diamond (C), substitutional Al paired with substitutional O (Al_C–O_C), charge 0, spin 1/2, about Cs symmetry, nucleus: C with 4 C at 1.53 to 1.54 Å, 3.7 Å from the atom with the most spin, mean of 2 alike
functional: HSE06
¹³C Fermi contact term a: 11.4 MHz
dipolar ¹³C hyperfine coupling constant T (A∥ = a_iso + 2T): 1.49 MHz
integrated spin magnetization in the atom's Voronoi volume: 0.011 electrons
s-orbital spin population in the atom's PAW sphere: 0.002 electrons
integrated p spin density inside the atomic PAW sphere: 0.006 electrons